Simulation summary

compound, symmetry, theory, result
MgTi4GaC2, P-6m2, r²SCAN, V_zz(Mg) -2.22 ×10²¹ V/m²; η_Q(Mg) 0.00; magnitude of e²qQ/h at the Mg site 10.7 MHz; max. NQR freq. (Mg) 3.20 MHz; V_zz(Ga) -16.0 ×10²¹ V/m²; η_Q(Ga) 0.00
Fe3O2(BO3), Pbam, r²SCAN+U, V_zz(B) 2.64 ×10²¹ V/m²; η_Q(B) 0.03; magnitude of e²qQ/h at the B site 2.60 MHz; max. NQR freq. (B) 1.30 MHz
SrPd2SnBi, P4/nmm, r²SCAN, V_zz(Bi) 14.6 ×10²¹ V/m²; η_Q(Bi) 0.00; magnitude of e²qQ/h at the Bi site 149 MHz; max. NQR freq. (Bi) 24.8 MHz
Ti4ZnAlC2, P-6m2, r²SCAN, V_zz(Zn) -11.1 ×10²¹ V/m²; η_Q(Zn) 0.00; magnitude of e²qQ/h at the Zn site 32.7 MHz; max. NQR freq. (Zn) 9.82 MHz; V_zz(Al) -4.45 ×10²¹ V/m²; η_Q(Al) 0.00
Sr2Cu, Pnma, r²SCAN+rVV10, V_zz(Cu) 3.64 ×10²¹ V/m²; η_Q(Cu) 0.83; magnitude of e²qQ/h at the Cu site 19.3 MHz; max. NQR freq. (Cu) 10.7 MHz
CrNbO4, I-4m2, r²SCAN+U, V_zz(Cr) 1.17 ×10²¹ V/m²; η_Q(Cr) 0.00; magnitude of e²qQ/h at the Cr site 4.25 MHz; max. NQR freq. (Cr) 2.13 MHz; V_zz(Nb) -8.22 ×10²¹ V/m²; η_Q(Nb) 0.00
Na3ErV2O8, P21/c, r²SCAN, V_zz(V) -1.07 ×10²¹ V/m²; η_Q(V) 0.47; magnitude of e²qQ/h at the V site 1.35 MHz; max. NQR freq. (V) 0.283 MHz
Rb3NaCe2Te6, C2/m, r²SCAN+rVV10, V_zz(Na) 0.188 ×10²¹ V/m²; η_Q(Na) 0.41; magnitude of e²qQ/h at the Na site 0.472 MHz; max. NQR freq. (Na) 0.242 MHz; V_zz(Ce) 2.06 ×10²¹ V/m²; η_Q(Ce) 0.13
Na15Sn4, I-43d, r²SCAN, V_zz(Sn) 0.90 ×10²¹ V/m²; η_Q(Sn) 0.00
BaMo2O3(PO4)(P2O7), Cc, r²SCAN+U, V_zz(Ba) -8.19 ×10²¹ V/m²; η_Q(Ba) 0.41; magnitude of e²qQ/h at the Ba site 46.8 MHz; max. NQR freq. (Ba) 24.0 MHz
BaTm2NiO5, Pnma, r²SCAN+U, V_zz(Ba) 10.5 ×10²¹ V/m²; η_Q(Ba) 0.18; magnitude of e²qQ/h at the Ba site 59.8 MHz; max. NQR freq. (Ba) 30.1 MHz; V_zz(Ni) 7.18 ×10²¹ V/m²; η_Q(Ni) 0.00
Ba2InGa4Al3, P-4m2, r²SCAN, V_zz(Ba) 3.42 ×10²¹ V/m²; η_Q(Ba) 0.13; magnitude of e²qQ/h at the Ba site 19.5 MHz; max. NQR freq. (Ba) 9.77 MHz; V_zz(In) -8.96 ×10²¹ V/m²; η_Q(In) 0.00